a free-standing slab model of the anatase (I41/amd) TiO2 (101) surface containing 6 cation layers (2×1 cell with bare faces: 1 Ba substituted for Ti, 1 V_O, 39 Å² cell, dopant layer = 2nd cation layer from the surface) was studied in r2SCAN on r2SCAN+rVV10 geometries (remark: not checked against measurements), where its solution energy (taking up rock-salt BaO and giving off rutile TiO2) equals 0.302 eV per Ba and its doping-induced change in the vacuum level difference (dopant-side surface minus opposite surface) equals 0.29 eV.

fluorinated HfO2(-111) (monoclinic, rearranged, with F) + 6.1 adsorbed HF per nm² (1.31 nm² supercell) was studied in r2SCAN+rVV10 (remark: a rebuilt layer, which a real surface needn't reach), where its E_HOMO of the slab's top half (vs. vacuum level) equals -8.58 eV and its LUMO level of the upper half of the slab relative to vacuum equals -3.29 eV.

Within r2SCAN+rVV10, the reaction Te-O + NH3 → Te-NH2 + H-O of one molecule with one Te-O bond in amorphous TeO2 (at one 2.12 Å bond picked for a low product, with the attacked Te bonded to 4 O, and the leaving O to 2 Te at an angle of 141° to the bond, at the transition state) (remark: a learned potential made the glass; the highest of 2 saddles) is found to have a leaving-group distance d(Te–O_lg) at the attacked Te of 2.68 angstrom, a Te–N_mol distance at the attacked Te of 2.49 angstrom, a distance between the N of the molecule and the transferred H of 1.01 angstrom and a d(O_leaving–H_transferred) of 2.13 angstrom.

Within r²SCAN, interstitial Hf in amorphous Ru80P20 (initially placed in the largest voids and relaxed, averaged over sites) (remark: not checked against measurements; a learned potential made the glass) is found to have a solution energy referenced to bulk Hf of -0.95 eV.

Within rev-vdW-DF2//r2SCAN+rVV10, CHF3 adsorbed on the clean p(2×2) Si0.5Ge0.5(100) surface with buckled dimers (0.82 intact molecules per nm²) (remark: the same calculation in r2SCAN+rVV10 missed its lab check; one random arrangement of the alloy) is found to have an adsorption energy, negative when adsorption is favourable of -0.21 eV.

Within r2SCAN ΔSCF on r2SCAN+rVV10 geometries, a C atom (in C6H14N; bonded to 3 H and C; C-C 1.53 Å; one of 2 alike) of the adsorbed product of the step SiH3(NiPr2) → SiH3* + NiPr2* on clean AlN(10-10) surface (adsorbate coverage of 1.08 per nm²) (remark: not checked against measurements; the product may have lower forms) is found to have a C 1s core-electron binding energy shift (ΔCEBE) relative to C bound to 3 H and C in an isolated SiH3(NiPr2) molecule of -0.29 eV, an initial-state C 1s binding energy shift with respect to C bound to 3 H and another C in gaseous SiH3(NiPr2) of 1.30 eV and a relaxation contribution to the C 1s chemical shift, referenced to carbon bonded to 3 H and one C in the free SiH3(NiPr2) molecule of -1.59 eV.

The band of the rock of GeH3 bonded to Si (mixed with the motion of the slab's own bonds; 4 modes per cell) at the reacting site after the step Ge2H6(g) → GeH3* + GeH3* (at two top atoms that face each other across a trough (bare Si and bare Si)) on otherwise hydrogen-terminated Si(110) surface (1.3 nm² surface cell) was studied in r2SCAN+rVV10 (remark: the product may have lower forms; less sure, as it couples to atoms that were held), where its ω_harm (lowest mode of the band) equals 470 cm^-1 and its harmonic vibrational frequency of the band's highest mode equals 501 cm^-1.

Within r2SCAN+rVV10, Zr(NEtMe)4 adsorbed on a free monolayer of WS2 (0.72 intact molecules per nm²) (remark: not checked against measurements) is found to have an adsorption energy, negative when adsorption is favourable of -0.87 eV.

Within optB88-vdW on rev-vdW-DF2 geometries, an ordered monolayer of the amine C12H27N (R-NH2 → RNH2*, R = dodecyl) on clean tantalum (110) surface (Γ = 5.21 molecules nm⁻², 2/cell) (remark: not checked against measurements) is found to have a reaction energy per molecule relative to the uncoated surface and gas-phase molecules (negative = favorable) of -2.27 eV.

Within r2SCAN ΔSCF on r2SCAN+rVV10 geometries, a C atom (bonded to 3 H and N; one of 2 alike) of intact adsorbed SiMe3(NMe2) on bare β-Ga2O3(010) (coverage 0.73 per nm²) (remark: its lab check passed, but had no case like this; the surface is metastable, as it has a lower form) is found to have a BE(C 1s) relative to E_vac of the surface prior to adsorption (single-line experimental calibration) of 291.61 eV.

Within HSE06, a vanadium atom occupying a Sn lattice site in rutile O2Sn (most stable geometry for each charge state) (remark: not checked against measurements) is found to have a charge-state transition level (+/0) referenced to the VBM of 1.12 eV, a rate of change with pressure of ET − EV for the (+1/0) level of 3 meV/GPa and a pressure dependence of the (+1/0) level depth below EC, d(EC − ET)/dP of 52 meV/GPa.

the ligand-exchange pathway from HfHCl3 + BH3 to HfH2Cl2 + BH2Cl in the gas phase was studied in collision-limit rate theory on r2SCAN-D4//ωB97X-D3(BJ) (remark: not checked against measurements; no saddle was found, and the real rate may be far lower; the pair may be trapped as a complex), where its log10 of an upper limit on the rate constant (cm³ molecule⁻¹ s⁻¹) at 100 °C in the high-pressure limit equals -24.4, its log10 of an upper limit on the rate constant (cm³ molecule⁻¹ s⁻¹) at 200 °C in the high-pressure limit equals -20.9, its log10 of an upper limit on the rate constant (cm³ molecule⁻¹ s⁻¹) at 300 °C in the high-pressure limit equals -18.7 and its log10 of an upper limit on the rate constant (cm³ molecule⁻¹ s⁻¹) at 400 °C in the high-pressure limit equals -17.1.

Within B3LYP-D4/C-PCM, the first intermediate in the aqueous cleavage of the Si-N bond of Si(NH2)2(OH)-N(SiH3)2 (a cluster model of silicon nitride) by two HF (3 further explicit waters, etchant at 1 mol/L, its parts already together, associative path; at this point: adduct) is found to have a Si–N distance to the leaving group of 1.762 angstrom, an interatomic distance between Si and F in the new bond of 1.713 angstrom and an angle between the newly bound group and the leaving group at the reaction center of 96 degrees.

Within rev-vdW-DF2, a SnSSe (Se-Sn-S from the bottom) on ZrSe2 bilayer with the ZrSe2 layer on AbC and the SnSSe layer on CbA sites (atomic planes listed from the bottom, A/B/C for anions, layers strained to share one in-plane unit cell) (remark: not checked against measurements) is found to have an electrostatic potential difference (vacuum above minus vacuum below) of -243.0 mV.

A defect pair of an Ag atom occupying a Zn lattice site and a Mg atom occupying a Zn lattice site (Ag_Zn–Mg_Zn) in wurtzite OZn (P63mc) (charge 0, spin 1/2, about C1 symmetry, nucleus: O with 1 Mg at 1.92 Å, 2 Zn at 1.97 to 1.99 Å and 1 Ag at 2.09 Å, 2.09 Å from the atom with the most spin) was studied in DD-PBE0 on HSE06 geometries, where its isotropic hyperfine interaction with the oxygen-17 nucleus equals -19.6 MHz, its anisotropic part b of the ¹⁷O hyperfine interaction (A∥ = a_iso + 2b) equals -24.0 MHz, its ¹⁷O quadrupole coupling constant equals -2.77 MHz and its local spin population from Voronoi analysis equals 0.141 electrons.

Within PBEsol on HSE06 geometries, Hf on Al's site next to a vacancy of Al in alpha-Al2O3 (R-3c) (charge -3, spin 1/2, about C1 symmetry, nucleus: Al with 6 O at 1.83 to 1.99 Å, 2.92 Å from the atom with the most spin) is found to have an e²qQ/h of ²⁷Al of 2.30 MHz and a local spin population from Voronoi analysis of 0.012 electrons.